Relaxed structures from a DFT study of an ordered monolayer of the carboxylic acid C7H6O2 (R-COOH → RCOO* + ½ H2, R = phenyl) on bare Au(111)

They can include metastable forms, forms that only their symmetry keeps from distorting, and reference structures, such as a clean host or a free molecule. Many lattices were held, and may come from another functional. Learned potentials proposed many of the starting structures, and made any amorphous part.

A slab (24 Au, 14 C, 10 H and 4 O atoms), relaxed in rev-vdW-DF2 with the first 12 atoms held:
52
Lattice="-4.3491 7.5328 0 -4.3491 -2.5109 0 0 0 36" pbc="T T F"
Au -4.349 -0.837 1
Au -1.45 -0.837 1
Au -5.799 1.674 1
Au -2.899 1.674 1
Au -7.248 4.185 1
Au -4.349 4.185 1
Au -2.899 -1.674 3.367
Au -4.349 0.837 3.367
Au -1.45 0.837 3.367
Au -5.799 3.348 3.367
Au -2.899 3.348 3.367
Au -4.349 5.859 3.367
Au -7.222 2.499 5.713
Au -5.795 5.05 5.712
Au -5.773 -0.008 5.802
Au -2.894 0.027 5.801
Au -0.013 0.017 5.77
Au -4.343 2.49 5.771
Au -5.767 1.722 8.146
Au -7.201 4.171 8.066
Au -4.336 4.227 8.069
Au -5.736 6.697 8.138
Au -4.277 -0.84 8.173
Au -2.865 1.731 8.169
O -6.157 1.633 10.333
O -5.99 6.392 10.319
O -3.926 -0.96 10.38
O -2.787 2.071 10.375
C -2.778 -1.142 10.905
C -2.365 3.149 10.911
C -2.746 -1.391 12.385
C -2.543 3.27 12.397
H -4.96 5.824 12.444
H -6.109 2.77 12.487
H -4.875 -1.143 12.605
H -3.377 1.294 12.588
C -5.88 5.872 13.031
C -3.935 -1.331 13.125
C -6.513 1.934 13.062
C -3.066 2.192 13.123
C -6.64 2.015 14.449
C -5.857 5.683 14.412
C -3.904 -1.507 14.508
C -3.178 2.273 14.51
H -4.907 5.475 14.908
H -6.34 2.932 14.961
H -4.836 -1.451 15.076
H -3.578 1.422 15.067
C -2.787 3.439 15.174
C -7.04 5.77 15.153
H -7.016 5.632 16.237
H -2.875 3.503 16.263

A slab (24 Au, 14 C, 10 H and 4 O atoms), relaxed in rev-vdW-DF2 with the first 12 atoms held:
52
Lattice="5.7987 5.0219 0 -2.8994 5.0219 0 0 0 36" pbc="T T F"
Au 0 1.674 1
Au -1.45 4.185 1
Au 1.45 4.185 1
Au 4.349 4.185 1
Au 0 6.696 1
Au 2.899 6.696 1
Au 0 3.348 3.367
Au 2.899 3.348 3.367
Au -1.45 5.859 3.367
Au 1.45 5.859 3.367
Au 4.349 5.859 3.367
Au 2.899 8.37 3.367
Au 1.412 2.526 5.71
Au -0.04 5.028 5.718
Au 1.43 7.555 5.725
Au 5.784 5.034 5.829
Au 2.898 5.056 5.761
Au 4.304 7.545 5.792
Au -0.035 1.71 8.133
Au 1.416 4.216 8.06
Au 4.284 4.192 8.13
Au -0.063 6.712 8.06
Au -1.456 4.216 8.191
Au 2.818 6.716 8.163
O 0.137 2.033 10.304
O 4.346 3.96 10.314
O -0.967 4.044 10.408
O 2.477 6.93 10.388
C -0.268 3.094 10.895
C 1.976 7.981 10.909
H 1.796 1.832 12.086
C 0.159 3.218 12.326
H 4.605 5.19 12.38
C 2.013 8.08 12.404
H 2.334 5.965 12.699
C 1.261 2.482 12.784
H -1.373 4.643 12.827
C 4.764 4.313 13.012
C -0.526 4.069 13.2
C 2.235 6.938 13.186
C 1.668 2.599 14.111
C 4.865 4.428 14.398
C -0.137 4.154 14.535
H -0.352 7.074 14.455
C 2.313 7.059 14.574
H 4.785 5.414 14.864
C 0.963 3.424 14.991
H -0.696 4.796 15.22
H 2.466 6.165 15.184
C 2.19 8.313 15.179
H 1.28 3.503 16.035
H 2.269 8.404 16.266

A slab (24 Au, 14 C, 10 H and 4 O atoms), relaxed in rev-vdW-DF2 with the first 12 atoms held:
52
Lattice="-4.3491 7.5328 0 -4.3491 -2.5109 0 0 0 36" pbc="T T F"
Au -4.349 -0.837 1
Au -1.45 -0.837 1
Au -5.799 1.674 1
Au -2.899 1.674 1
Au -7.248 4.185 1
Au -4.349 4.185 1
Au -2.899 -1.674 3.367
Au -4.349 0.837 3.367
Au -1.45 0.837 3.367
Au -5.799 3.348 3.367
Au -2.899 3.348 3.367
Au -4.349 5.859 3.367
Au -4.326 -2.49 5.731
Au -7.214 2.514 5.747
Au -5.791 5.024 5.733
Au -5.768 -0.006 5.787
Au -2.897 0.032 5.791
Au -4.332 2.5 5.776
Au -5.721 1.71 8.139
Au -7.148 4.233 8.113
Au -4.294 4.235 8.089
Au -5.713 6.719 8.082
Au -4.227 -0.829 8.192
Au -2.807 1.707 8.158
O -5.95 1.499 10.33
O -2.8 2.053 10.329
O -7.705 4.144 10.264
O -4.094 -1.225 10.469
C -2.234 3.055 10.888
C -8.232 5.129 10.897
H -4.895 5.298 11.767
C -4.296 7.307 12.299
C -2.352 3.117 12.38
H -3.263 1.177 12.503
H -5.832 2.571 12.514
C -4.8 6.027 12.578
H -3.779 -0.801 13.092
C -6.257 1.737 13.077
C -2.914 2.039 13.075
C -4.163 -1.795 13.326
C -5.173 5.699 13.879
H -5.586 4.711 14.091
C -6.368 1.779 14.465
C -3.013 2.083 14.464
C -4.496 -2.146 14.634
C -5.008 6.628 14.911
H -3.443 1.236 15.004
H -6.024 2.66 15.013
C -2.564 3.208 15.161
H -4.374 -1.415 15.438
H -5.282 6.358 15.934
H -2.638 3.245 16.251

A slab (28 Au, 14 C, 10 H and 4 O atoms), relaxed in rev-vdW-DF2 with the first 14 atoms held:
56
Lattice="-2.8994 10.0437 0 -4.3491 -2.5109 0 0 0 36" pbc="T T F"
Au -4.349 -0.837 1
Au -1.45 -0.837 1
Au -2.899 1.674 1
Au -4.349 4.185 1
Au -1.45 4.185 1
Au -5.799 6.696 1
Au -2.899 6.696 1
Au -2.899 -1.674 3.367
Au -4.349 0.837 3.367
Au -1.45 0.837 3.367
Au -5.799 3.348 3.367
Au -2.899 3.348 3.367
Au -4.349 5.859 3.367
Au -2.899 8.37 3.367
Au -2.903 0.017 5.708
Au -1.457 2.546 5.725
Au -4.374 2.547 5.77
Au -2.916 5.056 5.792
Au -7.219 7.541 5.752
Au -4.334 7.553 5.752
Au -5.792 5.037 5.855
Au -1.477 -0.708 8.13
Au -2.887 1.684 8.094
Au -1.45 4.232 8.121
Au -4.357 -0.751 8.15
Au -4.344 4.219 8.198
Au -5.836 6.835 8.156
Au -2.942 6.815 8.176
O -1.65 3.909 10.293
O -5.571 6.842 10.347
O -3.94 3.853 10.389
O -3.277 6.835 10.376
C -2.769 3.664 10.863
C -4.43 6.807 10.922
H -4.918 0.105 12.029
C -2.671 3.058 12.23
C -4.459 6.721 12.418
H -6.594 7.002 12.548
H -2.34 6.422 12.555
C -1.446 2.539 12.675
H -4.751 3.359 12.668
C -3.806 2.967 13.045
C -3.27 6.496 13.121
C -5.673 6.839 13.111
C -1.363 1.936 13.929
H -4.756 -0.978 14.271
C -3.716 2.375 14.302
C -3.291 6.374 14.508
C -5.687 6.733 14.5
C -2.495 1.857 14.745
H -4.606 2.295 14.931
H -6.634 6.813 15.04
H -2.362 6.193 15.053
C -4.5 6.493 15.2
H -2.429 1.382 15.727
H -4.518 6.396 16.288

A slab (28 Au, 14 C, 10 H and 4 O atoms), relaxed in rev-vdW-DF2 with the first 14 atoms held:
56
Lattice="-7.2484 2.5109 0 -5.7987 -5.0219 0 0 0 36" pbc="T T F"
Au -8.698 -3.348 1
Au -5.799 -3.348 1
Au -10.148 -0.837 1
Au -7.248 -0.837 1
Au -4.349 -0.837 1
Au -1.45 -0.837 1
Au -5.799 1.674 1
Au -7.248 -4.185 3.367
Au -11.598 -1.674 3.367
Au -8.698 -1.674 3.367
Au -5.799 -1.674 3.367
Au -2.899 -1.674 3.367
Au -7.248 0.837 3.367
Au -4.349 0.837 3.367
Au -4.325 -2.56 5.718
Au -7.228 -2.519 5.74
Au -5.781 -0.02 5.728
Au -2.868 -0.025 5.71
Au -10.153 -2.531 5.808
Au -8.68 -0.048 5.791
Au -7.243 2.448 5.782
Au -4.294 -0.903 8.035
Au -8.635 -3.416 8.124
Au -5.738 -3.42 8.117
Au -7.169 -0.952 8.138
Au -1.407 -0.875 8.14
Au -10.104 -0.901 8.189
Au -5.727 1.584 8.184
O -1.839 -0.937 10.33
O -6.957 -0.744 10.347
O -10.308 -0.365 10.37
O -5.819 1.244 10.398
C -2.595 -1.805 10.888
C -6.435 0.263 10.935
C -2.976 -1.521 12.309
H -4.347 -3.178 12.42
H -1.7 0.211 12.446
C -6.586 0.301 12.427
H -7.866 -1.434 12.477
H -11.139 -2.98 12.651
C -3.899 -2.346 12.967
C -2.409 -0.426 12.978
C -7.393 -0.649 13.072
C -5.974 1.319 13.17
C -4.236 -2.087 14.294
C -2.744 -0.179 14.307
C -7.601 -0.565 14.447
C -6.181 1.394 14.546
H -4.969 -2.721 14.8
H -2.294 0.668 14.831
H -8.249 -1.291 14.943
C -3.655 -1.009 14.967
H -11.498 -2.834 15.123
C -7 0.459 15.184
H -3.925 -0.807 16.006
H -7.172 0.529 16.261

A slab (28 Au, 14 C, 10 H and 4 O atoms), relaxed in rev-vdW-DF2 with the first 14 atoms held:
56
Lattice="-2.8994 10.0437 0 -4.3491 -2.5109 0 0 0 36" pbc="T T F"
Au -4.349 -0.837 1
Au -1.45 -0.837 1
Au -2.899 1.674 1
Au -4.349 4.185 1
Au -1.45 4.185 1
Au -5.799 6.696 1
Au -2.899 6.696 1
Au -2.899 -1.674 3.367
Au -4.349 0.837 3.367
Au -1.45 0.837 3.367
Au -5.799 3.348 3.367
Au -2.899 3.348 3.367
Au -4.349 5.859 3.367
Au -2.899 8.37 3.367
Au -4.342 -2.484 5.728
Au -1.432 2.521 5.75
Au -4.337 7.538 5.726
Au -2.906 0.031 5.79
Au -4.299 2.543 5.789
Au -5.809 4.999 5.784
Au -2.902 5.04 5.753
Au -4.307 -0.856 8.15
Au -1.397 4.215 8.087
Au -5.79 6.722 8.085
Au -4.305 9.185 8.119
Au -2.833 1.655 8.201
Au -4.288 4.194 8.162
Au -2.866 6.713 8.188
O -4.504 -0.725 10.356
O -2.432 2.041 10.392
O -4.439 4.551 10.353
O -3.443 6.614 10.378
C -1.266 2.103 10.908
C -4.143 5.674 10.887
C -1.171 2.64 12.305
C -4.699 5.914 12.259
H -4.031 7.962 12.32
H -3.254 3.171 12.375
H -5.516 3.923 12.439
H -3.408 -0.263 12.468
C -2.307 3.186 12.917
C -5.38 4.888 12.932
C -4.558 7.173 12.86
C -4.287 0.142 12.973
C -5.085 7.398 14.131
C -2.21 3.744 14.191
C -5.888 5.115 14.209
C -4.198 0.688 14.252
H -4.976 8.38 14.596
H -3.098 4.177 14.659
H -2.068 6.824 14.729
H -3.235 0.712 14.768
C -5.743 6.369 14.81
C -5.331 1.236 14.861
H -6.153 6.549 15.807
H -5.254 1.676 15.858

A slab (16 Au, 7 C, 5 H and 2 O atoms), relaxed in rev-vdW-DF2 with the first 8 atoms held:
30
Lattice="-2.8994 5.0219 0 -4.3491 -2.5109 0 0 0 36" pbc="T T F"
Au -4.349 -0.837 1
Au -1.45 -0.837 1
Au -5.799 1.674 1
Au -2.899 1.674 1
Au -2.899 -1.674 3.367
Au -4.349 0.837 3.367
Au -1.45 0.837 3.367
Au -2.899 3.348 3.367
Au -2.919 -0.011 5.738
Au -4.362 2.502 5.736
Au -2.899 5.021 5.743
Au -5.792 0.009 5.802
Au -2.955 1.632 8.113
Au -4.383 4.161 8.063
Au -4.407 -0.876 8.171
Au -5.858 1.628 8.177
O -5.563 2.163 10.34
O -4.036 -1.024 10.386
C -3.108 -1.771 10.847
H -3.566 2.521 11.73
C -2.417 -1.287 12.085
C -4.025 3.272 12.378
H -4.01 0.057 12.632
C -3.012 -0.305 12.889
C -3.328 3.802 13.463
H -2.308 3.468 13.667
C -2.321 0.199 13.99
C -1.027 -0.25 14.273
H -2.788 0.96 14.62
H -0.475 0.169 15.117

A slab (16 Au, 7 C, 5 H and 2 O atoms), relaxed in rev-vdW-DF2 with the first 8 atoms held:
30
Lattice="5.7987 0 0 2.8994 5.0219 0 0 0 36" pbc="T T F"
Au 2.899 1.674 1
Au 5.799 1.674 1
Au 4.349 4.185 1
Au 7.248 4.185 1
Au 1.45 0.837 3.367
Au 4.349 0.837 3.367
Au 2.899 3.348 3.367
Au 5.799 3.348 3.367
Au 4.327 2.501 5.73
Au 7.215 2.498 5.729
Au 5.78 5.005 5.725
Au 2.899 5.018 5.779
Au 2.833 1.644 8.089
Au 4.303 4.155 8.149
Au 7.206 4.155 8.104
Au 5.737 1.651 8.151
O 5.531 1.893 10.371
O 4.626 4 10.359
C 5.135 2.974 10.926
H 2.259 0.186 12.444
C 5.3 3.056 12.413
H 5.482 0.92 12.655
C 5.3 4.307 13.045
C 5.479 1.886 13.164
C 5.496 4.387 14.423
C 5.647 1.971 14.545
H 2.621 0.343 14.909
H 5.774 1.057 15.13
C 5.664 3.22 15.175
H 5.81 3.284 16.256

A slab (16 Au, 7 C, 5 H and 2 O atoms), relaxed in rev-vdW-DF2 with the first 8 atoms held:
30
Lattice="-2.8994 5.0219 0 -4.3491 -2.5109 0 0 0 36" pbc="T T F"
Au -4.349 -0.837 1
Au -1.45 -0.837 1
Au -5.799 1.674 1
Au -2.899 1.674 1
Au -2.899 -1.674 3.367
Au -4.349 0.837 3.367
Au -1.45 0.837 3.367
Au -2.899 3.348 3.367
Au -2.882 0.011 5.739
Au -7.239 2.512 5.742
Au -5.799 0.005 5.752
Au -4.319 2.532 5.78
Au -4.297 -0.821 8.071
Au -5.735 1.705 8.122
Au -2.806 1.713 8.165
Au -4.266 4.222 8.16
O -3.148 1.159 10.32
O -1.744 -0.652 10.382
C -2.701 0.07 10.824
H -5.164 0.788 11.663
C -3.429 -0.445 12.028
C -4.726 0.016 12.3
H -4.759 3.206 12.574
C -2.862 -1.456 12.817
C -5.454 -0.542 13.35
H -2.13 2.301 13.535
C -3.585 -1.989 13.882
C -4.884 -1.54 14.144
H -6.041 2.248 14.499
H -1.112 0.528 14.96
